Computed values

- Ni (001) in contact with MgGa2O4 (001): r2SCAN+rVV10 spacing 2.07 Å
- film of cubic TmMg (100) on cubic SiGe (110): r2SCAN+rVV10 (remark: this method failed a lab check: work of separation) work of separation 3.00 J/m²